[DFT-PBE] Cu3Co3Ni4 (space group P4mm): magnetic moment per atom = 0.66 μB per atom
[PBE+U] K9TiFe2F18 (space group P-3m1): magnetic moment per atom = 0.30 μB per atom